Q: What does r2SCAN give for a free-standing 1.87 nm thick (110) film of OsSi (Pm-3m) (9 atomic layers) (remark: this method missed its lab check on elements' work functions)?
A: The workfunction ϕ is 5.08 eV.

Q: What does PBEsol on rescaled r2SCAN geometries give for a freestanding nanowire (growth direction [111], diameter 0.77 nm) of ScAl (Pm-3m, #221) (modeled as a periodic Al₇Sc₇ cell of 14 atoms) (remark: this method missed its lab check on elements' work functions; partly reconstructed from the ideal cut)?
A: The workfunction ϕ is 3.58 eV.